DFT results

## KRbAuBr3F [Pm]
hybrid DFT (HSE06) results
calculated bandgap energy: 0.0 eV

## tripotassium phosphide (K3P) [P6_3/mmc], biaxial ε∥ = +1.2%, (0001) plane
DFT-LDA results
remark: doubtful: the gap is so narrow that the bands may be crossed or inverted
calculated bandgap energy: 0.1 eV

## Mg2Hg3S4Se [R3m]
r2SCAN+SOC results
calculated direct band gap: 0.322 eV

## CdHgBe5S7 [R3m]
DFT (r2SCAN) results
remark: without LO-TO splitting
ω_max(Γ): 664 cm⁻¹

## Sr6SnSiO2 [Fm-3m]
DFT (PBEsol) results
calculated bandgap energy: 0.0 eV

## Ag2NiGeS4 [I-4]
hybrid DFT (HSE06) results
magnetization M: 0.2 μ_B/atom

## ZrTiCl5F [I4mm]
SOGGA results
remark: not the ground state; doubtful: it includes the strain energy of another functional's geometry
alloy formation enthalpy from the Fm-3m parent compounds ZrTiF6 and ZrTiCl6: 26.86 meV per atom

## MnMoN2 [P6_3/mmc]
SevenNet-0 (machine-learned potential) results
remark: not the ground state
softest optical mode frequency at q = 0 (negative if unstable): -124.8 cm⁻¹

## Y2Ir2Cu [Immm]
DFT (PBEsol) results
heat of formation: -0.6 eV per atom

## Mo2MnVPt4 [Cmmm]
N12 results
magnetization M: 0.3 μ_B/atom

## MgPdAgIn [F-43m]
MS-B86bl results
near-Fermi-level density of states (DOS, window half-width ≈ 0.2 eV): 0.292 states/eV per atom
mean Fermi velocity ⟨vF⟩: 12.06 10⁵ m/s

## La3ZnN3 [P4/mmm]
hybrid DFT (HSE06) results
remark: doubtful: it includes the strain energy of another functional's geometry
heat of formation: -1.1 eV per atom